Calculated properties

Calculations on Sm2Cr2Fe15 [R-3m] with r2SCAN meta-GGA yield an EFG tensor eigenvalue Vzz for Cr of 2.26 ×10²¹ V/m², a η of the EFG at Cr of 0.00, a magnitude of the Cr quadrupole coupling constant of 8.18 MHz and a maximum chromium nuclear quadrupole resonance (NQR) frequency of 4.09 MHz.
With r2SCAN+rVV10, we obtain for Cs3LaPu2Te6 [C2/m] an EFG tensor eigenvalue Vzz for La of 2.86 ×10²¹ V/m², a η of the EFG at La of 0.09, a magnitude of the La quadrupole coupling constant of 14.2 MHz and a maximum lanthanum nuclear quadrupole resonance (NQR) frequency of 3.05 MHz.
With r2SCAN meta-GGA, we obtain for Y2AgAu3Al4 [P-4m2] an EFG tensor eigenvalue Vzz for Y of 3.64 ×10²¹ V/m², a η of the EFG at Y of 0.08, an EFG tensor eigenvalue Vzz for Ag of -2.71 ×10²¹ V/m² and a η of the EFG at Ag of 0.00.
With r2SCAN meta-GGA, we obtain for AuCsH₆Si [P1] an EFG tensor eigenvalue Vzz for Cs of 2.12 ×10²¹ V/m², a η of the EFG at Cs of 0.46, a magnitude of the Cs quadrupole coupling constant of 0.176 MHz, a maximum cesium nuclear quadrupole resonance (NQR) frequency of 0.037 MHz, an EFG tensor eigenvalue Vzz for Si of -0.55 ×10²¹ V/m² and a η of the EFG at Si of 0.87.
With r2SCAN meta-GGA, we obtain for Mg2VPt9 [P4/mmm] an EFG tensor eigenvalue Vzz for Mg of 0.11 ×10²¹ V/m², a η of the EFG at Mg of 0.00, a magnitude of the Mg quadrupole coupling constant of 0.536 MHz, a maximum magnesium nuclear quadrupole resonance (NQR) frequency of 0.161 MHz, an EFG tensor eigenvalue Vzz for V of -0.61 ×10²¹ V/m² and a η of the EFG at V of 0.00.
Calculations on Be2MnF6 [C2/c] with r2SCAN+U yield an EFG tensor eigenvalue Vzz for Be of -0.17 ×10²¹ V/m², a η of the EFG at Be of 0.99, a magnitude of the Be quadrupole coupling constant of 0.217 MHz, a maximum beryllium nuclear quadrupole resonance (NQR) frequency of 0.125 MHz, an EFG tensor eigenvalue Vzz for Mn of -2.01 ×10²¹ V/m² and a η of the EFG at Mn of 0.82.
Calculations on LiO₆SbW [Pbcn] with r2SCAN meta-GGA yield an EFG tensor eigenvalue Vzz for Sb of 5.54 ×10²¹ V/m², a η of the EFG at Sb of 0.87, a magnitude of the Sb quadrupole coupling constant of 72.7 MHz and a maximum antimony nuclear quadrupole resonance (NQR) frequency of 19.6 MHz.
With r2SCAN+rVV10, we obtain for BaSn2P2 [R-3m] an EFG tensor eigenvalue Vzz for P of -3.52 ×10²¹ V/m² and a η of the EFG at P of 0.00.
With r2SCAN meta-GGA, we obtain for AgSnSrZn₂ [Imm2] an EFG tensor eigenvalue Vzz for Sn of 9.53 ×10²¹ V/m² and a η of the EFG at Sn of 0.18.
With r2SCAN meta-GGA, we obtain for NNi₂Ti₆ [C2/m] an EFG tensor eigenvalue Vzz for Ni of 5.11 ×10²¹ V/m², a η of the EFG at Ni of 0.60, a magnitude of the Ni quadrupole coupling constant of 20.0 MHz, a maximum nickel nuclear quadrupole resonance (NQR) frequency of 10.6 MHz, an EFG tensor eigenvalue Vzz for N of 0.24 ×10²¹ V/m² and a η of the EFG at N of 0.95.
Calculations on AgNO₃ [R3̄c] with r2SCAN meta-GGA yield an EFG tensor eigenvalue Vzz for Ag of -1.11 ×10²¹ V/m², a η of the EFG at Ag of 0.00, an EFG tensor eigenvalue Vzz for N of -1.47 ×10²¹ V/m², a η of the EFG at N of 0.00, a magnitude of the N quadrupole coupling constant of 0.724 MHz and a maximum nitrogen nuclear quadrupole resonance (NQR) frequency of 0.543 MHz.
Calculations on AcNa₂PuTe₄ [P2/m] with r2SCAN+rVV10 yield an EFG tensor eigenvalue Vzz for Ac of 5.01 ×10²¹ V/m² and a η of the EFG at Ac of 0.50.
Calculations on Te₅Ti [Cm] with r2SCAN+rVV10 yield an EFG tensor eigenvalue Vzz for Ti of -2.48 ×10²¹ V/m², a η of the EFG at Ti of 0.47, a magnitude of the Ti quadrupole coupling constant of 14.8 MHz and a maximum titanium nuclear quadrupole resonance (NQR) frequency of 3.10 MHz.
With r2SCAN meta-GGA, we obtain for YCoGe2 [Cmcm] an EFG tensor eigenvalue Vzz for Y of 2.78 ×10²¹ V/m², a η of the EFG at Y of 0.32, an EFG tensor eigenvalue Vzz for Co of 0.46 ×10²¹ V/m², a η of the EFG at Co of 0.13, a magnitude of the Co quadrupole coupling constant of 4.71 MHz and a maximum cobalt nuclear quadrupole resonance (NQR) frequency of 1.01 MHz.
Calculations on Cu₃In₃Mg₂ [P6₃/mcm] with r2SCAN meta-GGA yield an EFG tensor eigenvalue Vzz for Mg of -0.37 ×10²¹ V/m², a η of the EFG at Mg of 0.00, a magnitude of the Mg quadrupole coupling constant of 1.76 MHz, a maximum magnesium nuclear quadrupole resonance (NQR) frequency of 0.529 MHz, an EFG tensor eigenvalue Vzz for Cu of 1.77 ×10²¹ V/m² and a η of the EFG at Cu of 0.02.
Calculations on LaSc2Al [P4/mmm] with r2SCAN meta-GGA yield an EFG tensor eigenvalue Vzz for La of -14.0 ×10²¹ V/m², a η of the EFG at La of 0.02, a magnitude of the La quadrupole coupling constant of 69.9 MHz, a maximum lanthanum nuclear quadrupole resonance (NQR) frequency of 15.0 MHz, an EFG tensor eigenvalue Vzz for Sc of -0.03 ×10²¹ V/m² and an EFG tensor eigenvalue Vzz for Al of -1.45 ×10²¹ V/m².